Simulation summary

InAlO3 (R3c); LDA (remark: without LO-TO splitting); highest Γ-point phonon frequency: 695 cm-1
Li8Na4Hg3Pb (Pm-3m); PET-OMat-S (machine-learned potential); compression modulus: 20 GPa
BiGa, slab model of the (110) surface, about 9 Å thick; r2SCAN; electron affinity: 3.92 eV
HfNi2Si2 (I4/mmm), (100) surface, 3.7 Å film; PBE (remark: doubtful: it includes the strain energy of another functional's geometry); γ_surf: 2.04 J m-2
B2Co2FeNi (Cm), neutral antisite cobalt on the nickel sublattice, 36-atom cell; r2SCAN; average DOS within approximately ±0.4 eV of the Fermi level: 0.659 states/eV per atom; spin polarisation in the vicinity of the Fermi level: -61.48 %; net spin magnetization integrated over the cell: 33.14 μ_B; largest local magnetic moment (spin contribution): 2.523 μ_B
Cs2MoTlF6 (Fm-3m), (110) surface, 6.8 Å film; LDA (remark: doubtful: it includes the strain energy of another functional's geometry); γ_surf: 0.30 J m-2
GePt2Si (0 1 0) (Pmc2_1), 6.1 Å film; PET-OMat-S (machine-learned potential); γ_surf: 1.45 J m-2
GeO2Pb (Pc), isolated sheet, 1 layer; HSE06@PBE; ionization potential: 5.33 eV
Ge3PdPt5 (0 1 0) (Amm2), 17.6 Å film; LDA; average DOS within approximately ±0.2 eV of the Fermi level: 0.269 states/eV per atom
Al2GaInP4 (Pm); r2SCAN; mean atomic volume: 21.7 Å³ per atom
AlB2P3 (11-20) (P3m1), 8.5 Å film; MS2; theoretical smallest direct gap: 1.121 eV
AlAs3GaIn3N2 (Cm); PBE; mean atomic volume: 20.8 Å³ per atom